DFT results

Compound & Case & Method & Remark & Binding energy (positive if bound) relative to interstitial H 4.1 Å into the amorphous Al2O3 (Fermi level at the VBM of amorphous InGa3Zn2O8) [eV] & Binding energy (positive if bound) relative to interstitial H 4.1 Å into the amorphous Al2O3 (Fermi level at the CBM of amorphous InGa3Zn2O8) [eV] \\
\hline
V_O + H near the interface of a-Al$_{2}$O$_{3}$ on a-InGa$_{3}$Zn$_{2}$O$_{8}$ & in the amorphous Al$_{2}$O$_{3}$, 2.0 Å away from interface 1 & r²SCAN & one site in one model; includes a wider rearrangement of the stack; an unsure charge correction; a lower structure may be missing; the passivant doesn't stay bonded at the defect; not checked against measurements & 1.10 & 1.10 \\